DFT results

With PBEsol+D3, we obtain for Ca3PbF8 (Pm-3m) an electron effective mass of 1.08 m_e.

Calculations on Ba3ZrTi2O9 (Amm2) (+2% biaxial strain in the (100) plane) with WC yield an electron effective mass of 0.84 m_e.

With DFT-PBE, we obtain for BaSrZr2O6 (R3m) an electron effective mass of 0.56 m_e.

With DFT-PBEsol, we obtain for InAlO3 (C2/m) an electron effective mass of 0.25 m_e.

Calculations on Sc2InAlN4 (Pmmm) (at 15 GPa) with DFT (LDA) yield an electron effective mass of 0.23 m_e.

Calculations on Sc4Se3Te3 (P2/m) with PBE+D3(BJ) (remark: doubtful) yield an electron effective mass of 0.39 m_e.

With DFT-PBE, we obtain for Ni2Ti2N3F3 (R3) (+1% biaxial strain in the (0001) plane) (remark: doubtful: the gap is so narrow that the bands may be inverted) an electron effective mass of 1.68 m_e.

Calculations on SnSi5C6 (C2) with DFT-r2SCAN yield an electron effective mass of 0.29 m_e.

With DFT-r2SCAN, we obtain for PbZn4SeTe4 (R3m) an electron effective mass of 0.72 m_e.

With r²SCAN+rVV10, we obtain for HfPtS4 (P3m1) (on the lattice of HfSnS4) an electron effective mass of 0.66 m_e.

Calculations on CaPbSn2O6 (Pmm2) with DFT-r2SCAN yield an electron effective mass of 0.26 m_e.

With optB86b-vdW, we obtain for LiSbO3 (R-3) an electron effective mass of 0.44 m_e.